Calculated properties

hydroxylated m-ZrO₂(1̄11) slab carrying 4.5 bridging OH per nm², reaction O-H* + HfCp(OMe)3 → O-Hf(C5H5)(OMe)2* + MeOH (HfCp(OMe)3 = (cyclopentadienyl)trimethoxohafnium), 1.33 nm² cell, gas at 10 Pa | transition-state theory on HSE06-D3(BJ)//r²SCAN+rVV10 (remark: r2SCAN+rVV10 missed its lab check on sticking probabilities; a lower path may exist; includes a rearrangement of the surface; with estimated vibrations) | log10 of the first-order rate constant for reaction of the adsorbed species, in s⁻¹, at 250 °C 1.6
cubic Pt in Fm3̄m, freestanding 1.8-nm-thick (110)-oriented thin film, 13 atomic layers | PBEsol | optimized spacing between layers 1 and 2, counted from the top surface 1.175 angstrom | optimized spacing between layers 2 and 3, counted from the top surface 1.492 angstrom | optimized spacing between layers 3 and 4, counted from the top surface 1.358 angstrom